Computed values

- GaCl2F in P-1: r2SCAN+rVV10 density 3.11 g/cm³, energy above competing phases 10 meV/atom, cohesive energy 3.52 eV/atom
- HfVZn2 in R3m, #160, spin polarization neglected: r2SCAN density 9.74 g/cm³, cohesive energy 3.66 eV/atom, states at Fermi level 0.603 per eV per atom